Computed values

ordered FrNa$_{1.5}$Li$_{0.5}$P (Pm) / HSE06 / energy of mixing from FrNa2P and FrLi2P in the Pmmn structure: 29.87 meV/atom
FrNaLiP (Pmn2$_1$) / HSE06 / energy of mixing from FrNa2P and FrLi2P in the Pmmn structure: 52.06 meV/atom